[PET-MAD-S 1.6 (machine-learned potential)] Sn7Pb in #215: transverse speed of sound in a polycrystal = 1.731 km/s, elastic Debye temperature = 173.6 K
[r²SCAN] Pd3PtS4 in Fmmm: transverse speed of sound in a polycrystal = 1.863 km/s, elastic Debye temperature = 236.2 K
[GGA-PBEsol] SrCaCdAsP in #36: transverse speed of sound in a polycrystal = 2.689 km/s, elastic Debye temperature = 303.7 K
[HSE] EuRhGa in #129: transverse speed of sound in a polycrystal = 1.945 km/s, elastic Debye temperature = 224.6 K
[GGA-PBEsol] ScHOSe in P21/m: transverse speed of sound in a polycrystal = 2.635 km/s, elastic Debye temperature = 365.6 K
[GGA-PBEsol] Cs2RbIr3S6 in #8: transverse speed of sound in a polycrystal = 2.389 km/s, elastic Debye temperature = 285.1 K
[r²SCAN] LuWN3 in #11: transverse speed of sound in a polycrystal = 2.272 km/s, elastic Debye temperature = 307.5 K
[PET-OMat-S (machine-learned potential)] CoIr3Ge4 in #6: transverse speed of sound in a polycrystal = 2.334 km/s, elastic Debye temperature = 312.5 K
[PET-OMAD-S (machine-learned potential)] wurtzite InP in P63mc: transverse speed of sound in a polycrystal = 2.506 km/s, elastic Debye temperature = 283.3 K [lab value: InP (zincblende, F-43m): transverse speed of sound 3.103 km/s (300 K, one of two shear modes), Debye temperature 424 K (200 K, calorimetric)]
[GGA-PBEsol] AlB3P2Sb2 in #35: transverse speed of sound in a polycrystal = 3.846 km/s, elastic Debye temperature = 495.6 K
[GGA-PBEsol] Pt4NiAu in #123: transverse speed of sound in a polycrystal = 1.858 km/s, elastic Debye temperature = 255.3 K
[PET-OMat-S (machine-learned potential)] Cs2PuBrCl5 in #8: transverse speed of sound in a polycrystal = 0.951 km/s, elastic Debye temperature = 95.77 K
[GGA-PBEsol] GaAl2P3 in #20: transverse speed of sound in a polycrystal = 4.036 km/s, elastic Debye temperature = 489.6 K
[PET-OMat-S+D3(BJ) (machine-learned potential)] Zn3HgSe4 in #8: transverse speed of sound in a polycrystal = 1.897 km/s, elastic Debye temperature = 218.7 K
[HISS] InAl3N2P2 in #156: transverse speed of sound in a polycrystal = 4.108 km/s, elastic Debye temperature = 539.0 K
[GGA-PBEsol] K2Sb2STe2Se in #1: transverse speed of sound in a polycrystal = 1.209 km/s, elastic Debye temperature = 123.8 K